Calculated properties

Q: What does r2SCAN give for an O atom (bonded to 1 In, 1 Ga and 2 Zn; 3.80 Å from the defect) at an O vacancy holding one H (charge -1; as H on metal; the missing O was bonded to 1 Ga and 2 Zn; nearest metals Ga at 1.5 Å, Zn at 1.7 Å, Zn at 1.8 Å, Zn at 2.7 Å and Ga at 3.3 Å) in a-InGaZnO (In:Ga:Zn = 1:3:6) (remark: such values missed their lab check; a learned potential made the glass; metals trap two of the electrons, and in HSE06 such forms are almost never as stable as charge +1; the sign means little, as η is near 1)?
A: The ¹⁷O quadrupole coupling C_Q (eQV_zz/h) is 2.83 MHz and the asymmetry η_Q of the quadrupole coupling tensor is 0.95.